Calculated properties

DFT-HSE06 predicts that barium hexafluoroplumbate [R-3] has a theoretical band gap of 5.34 eV.

DFT-HSE06 gives calcium zirconium sulfide [R3c] a theoretical band gap of 2.41 eV.

DFT-r2SCAN predicts that BaSi(BO3)2 [R-3c] has a theoretical band gap of 5.55 eV.

DFT-r2SCAN gives cesium strontium fluoride [P4/mbm] a theoretical band gap of 7.22 eV.

DFT-HSE06 gives NaGaBr2F2 [Cmcm] a theoretical band gap of 4.37 eV.

DFT-PBE predicts that Pb6Ge4Te5S5 [Cm] has a theoretical band gap of 0.55 eV.

DFT-r2SCAN predicts that RhCuSi [Pnma] has a theoretical band gap of 0.00 eV.

DFT-HSE06 gives Bi2B4O6Se3 [P-3] a theoretical band gap of 1.05 eV.

DFT-HSE06 predicts that K2NaInF6 [Fm-3m] has a theoretical band gap of 7.73 eV.

DFT-HSE06 gives K3Na2Se4I [P6_3/mmc] a theoretical band gap of 1.88 eV.

Measurements on Li3AlN2 (Ia-3) find a band gap of 4.4 eV (direct). DFT-PBE gives Li3AlN2 [I-42d] a theoretical band gap of 2.84 eV.

Experimentally, GaO(OH) (α, orthorhombic, Pnma) has an optical gap of 5.27 eV (direct allowed, sol-gel film on quartz annealed at 300 C, UV-VIS absorption). DFT-HSE06 predicts that gallium oxyhydroxide [Cm] has a theoretical band gap of 5.30 eV.